According to optB88-vdW, Al2S2BrI (Pmm2) (remark: doubtful) has a direction-averaged hole mass mh (harmonic mean) of 0.509 mₑ.
According to MS1, BaSnF4 (barium tin tetrafluoride) (P4/mmm) has a direction-averaged hole mass mh (harmonic mean) of 1.927 mₑ.
At the TASK level, BaSnS2 (P21/m) shows a direction-averaged hole mass mh (harmonic mean) of 0.718 mₑ.
At the r2SCAN+D4+SOC level, BaMgN12 (F222) (remark: doubtful) shows a direction-averaged hole mass mh (harmonic mean) of 1.993 mₑ.